| formula | symmetry | case | method | remark | result |
|---|---|---|---|---|---|
| am-Al2O3 with a surface OH concentration of 7.2 per nm² | - | surface O atom (bonded to H and Al, and to Hf of the adsorbate; 0.1 Å below the adsorbate-free surface's top heavy atom) beside the adsorbed product of the step O-H* + HfCl4 → O-HfCl3* + HCl, coverage = 0.90/nm2 | r2SCAN on r2SCAN+rVV10 geometries | one small patch, and a learned potential made the glass; the surface is metastable, as it has a lower form; the product may have lower forms | ground-state QTAIM charge of O -1.40 e; final-state Bader charge of O, including the core-hole charge -0.82 e |
| C solutes at the symmetric Σ11 (332)[1-10] tilt boundary in fcc Cu | - | 0.83 at/nm² of solute | GGA-PBEsol | the same calculation in r2SCAN missed its lab check | lowest segregation energy E_seg,min with respect to the most stable solute site in bulk Cu (negative if bound) -0.96 eV |
| the reaction CH3CH2I* → C2H5* + I* on Mo(110) | - | - | harmonic transition-state theory on RPBE//rev-vdW-DF2 | - | log10 of the forward rate constant in s⁻¹ at 200 °C 10.1; log10 of the forward rate constant in s⁻¹ at 300 °C 10.7; log10 of the forward rate constant in s⁻¹ at 400 °C 11.0; log10 of the reverse rate constant in s⁻¹ at 300 °C, per site at unit coverages -3.5; log10 of the reaction probability per incident gas molecule at 300 °C -0.9 |
| gaseous Ru(CO)(N2)⁺ | - | quartet, cation of: carbonyl(dinitrogen)ruthenium | ωB97X-D3(BJ) | - | Hirshfeld charge q(Ru) 0.70 e; Hirshfeld charge on the CO ligand 0.13 e; Hirshfeld charge on the dinitrogen ligand 0.17 e; Hirshfeld atomic spin population of ruthenium 2.96; Hirshfeld spin population of the CO ligand 0.02; Hirshfeld spin population on the dinitrogen ligand 0.02 |
| amorphous ternary oxide containing gallium and zinc in a mole ratio of 5 to 1 | - | O atom (neighbours Ga at 1.84 Å (which has 4 O), Ga at 1.89 Å (5 O), Ga at 2.03 Å (5 O); H at 1.88 Å; 1.88 Å from the defect) at interstitial H (charge 0; as H on metal; nearest metals Ga at 2.0 Å, Ga at 2.4 Å, Ga at 2.9 Å, Ga at 3.0 Å and Ga at 3.0 Å) | LAK on r2SCAN geometries | a learned potential made the glass; this form is never the stable one in HSE06 | N_s↑ − N_s↓ in the atom's PAW sphere 0.010 electrons; l = 1 projected spin population in the atom's PAW augmentation sphere 0.128 electrons |
| isolated neutral Al–As diatomic system | - | spin treatment: unrestricted, state: lowest found | scalar-relativistic Hartree-Fock | unlike r2SCAN's | net number of unpaired electrons at 0.3 Å 0.00; net number of unpaired electrons at 1.8 Å 2 |
| gaseous Sr(Me-amd)2 | - | Me-amd: N,N'-dimethylacetamidinato | PBE0-D3(BJ) | - | dipole moment 0.02 D; highest occupied molecular orbital eigenvalue, ε_HOMO -5.18 eV; calculated HOMO–LUMO gap 4.66 eV; zero point energy 683.8 kJ/mol; S°_298 578 J/(mol K); ω of the strongest IR band (harmonic) 1574 cm⁻¹ |
| Ba:HfO2 in the antipolar Pbca phase, 3.12 cation% Ba, with compensating V_O on 1.56% of O sites | - | epitaxial constraint: polar phase (001), biaxial strain +1%, orientation of lowest energy for this phase, 1 SQS, Hf31BaO63 | HSE06 on r2SCAN+rVV10 geometries | not checked against measurements | calculated band gap (counting any defect levels) 5.79 eV |
| Al_Si at the (114)[1-10] symmetric tilt grain boundary in C11b WSi2 | - | Γ = 1/0.82 atoms/nm² | r²SCAN | not checked against measurements | solute binding energy at the most stable site relative to a substitutional site in bulk WSi2, negative if bound -0.02 eV |
| free-standing hexagonal BN monolayer with one B atom replaced by Cd | - | - | HSE06 | such values missed their lab check | charge-state transition level (+/0) referenced to the VBM 0.11 eV; ε(+1/0) − E_vac -6.45 eV; charge-state transition level (0/−) referenced to the VBM 2.23 eV; ε(0/-1) − E_vac -4.33 eV |
| m-hafnium dioxide | - | oxygen vacancy defect next to a carbon dopant on an oxygen site, charge +1, spin 1/2, on the O site with 4 Hf at a mean 2.20 Å and the O site with 3 Hf at a mean 2.08 Å, about C1 symmetry, nucleus: Hf with 6 O at 2.05 to 2.23 Å and 1 C at 2.34 Å, 2.34 Å from the atom with the most spin | PBEsol on HSE06 geometries | this charge is never the stable one; the isotropic part lacks core polarization | isotropic hyperfine coupling constant of ¹⁷⁷Hf 63.1 MHz; ¹⁷⁷Hf anisotropic hyperfine parameter b (A∥ = a + 2b) 11.3 MHz |
| aqueous oxidation of the Si-Si bond of SiF-Si under the dimer of a nine-atom cage cut from Si(100) and capped with H (a cluster model of silicon) by peracetic acid | - | reactants plus 3 explicit H2O, etchant conc. 1 M, multistep oxidative route | LC-ωPBE-D3(BJ)/SMD//B3LYP-D4 | this method missed its lab check | free energy of the pre-reaction complex with respect to the isolated reactants at 25 °C 28.6 kJ/mol; free energy of TS1 (Si–O formation with H transfer) relative to the isolated reactants at 25 °C 68.5 kJ/mol; free energy ΔG of the reaction intermediate referenced to infinitely separated reactants (adduct, 25 °C) 66.7 kJ/mol; relative Gibbs energy of TS2 at 25 °C (forming Si-O, breaking Si-Si and O-O, transferring H, separated reactants = 0) 86.4 kJ/mol; Gibbs free energy of the product complex relative to the separated reactants at 25 °C -483.3 kJ/mol |
| SiO2/Si(001) | - | Si dangling bond (backed by three Si, a centre of the Pb family) near the interface, at a depth of 1.0 Å in the Si from interface 1 | HSE06 | one site in one model | net spin polarization N↑ − N↓ in charge state +1 0.00 μ_B; shortest interatomic distance from the Si atom to a bonded neighbor, Si, charge state +1 2.28 Å; intrinsic atomic orbital (IAO) partial charge of Si in charge state +1 0.15 e |
| diamond cubic Si | Fd-3m | Se on Si's site, net spin 1 μB at charge +1 and 0 μB at charge 0 | HISS + one-dimensional multiphonon theory with HSE06 coupling | from an extrapolated curve; other routes probably dominate; such values missed their lab check badly, and real capture can be far faster | σ_n(T = 300 K) for direct multiphonon capture of an electron at a defect of charge +1 1.3e-16 cm² |
| S substituting for Al at the coincidence interface of Al-terminated θ-CuAl2(001) with TiN(001) | - | one solute atom per 0.72 nm², matched at 1:4 surface cells, rotated by 0°, TiN strained by 0.3% and 0.3% | RPBE | not checked against measurements; an idealized interface, with no sites tried inside the TiN; the solute relaxes over 1 Å off that site | solute binding energy at the most stable site relative to a substitutional site in bulk CuAl2, negative if bound -0.34 eV |
| isolated neutral Ne–La diatomic system | - | lowest state found, referenced to the free atoms | scalar-relativistic CCSD(T) | not checked against measurements | E_int at R = 0.5 Å 1056.4 eV; E_int at R = 0.6 Å 620.3 eV; E_int at R = 0.7 Å 378.9 eV; E_int at R = 0.8 Å 229.6 eV; E_int at R = 0.9 Å 140.9 eV; E_int at R = 1 Å 89.21 eV |